Simulation summary

Calculations on amorphous InGaZnO4 (defect-free) with r²SCAN (remark: such values missed their lab check; a learned potential made the glass) yield a mean size of the quadrupole coupling C_Q of ¹⁷O (mean over 8 quenched samples) of 3.62 MHz, a mean size of the quadrupole coupling C_Q of ¹⁷O (lowest of 8 quenched samples) of 3.27 MHz, a mean size of the quadrupole coupling C_Q of ¹⁷O (highest of 8 quenched samples) of 3.85 MHz, a scatter (1σ) of the mean size of the quadrupole coupling C_Q of ¹⁷O (over 8 quenched samples) of 0.18 MHz, a mean size of the quadrupole coupling C_Q of ⁶⁷Zn (mean over 8 quenched samples) of 22.2 MHz and a mean size of the quadrupole coupling C_Q of ⁶⁷Zn (lowest of 8 quenched samples) of 19.5 MHz.